Simulation summary

At the r2SCAN meta-GGA level, the (11-1) surface plane of La5Ni2 (space group C2/c) (spin-unpolarized) shows a surface energy σ of 0.83 J/m2.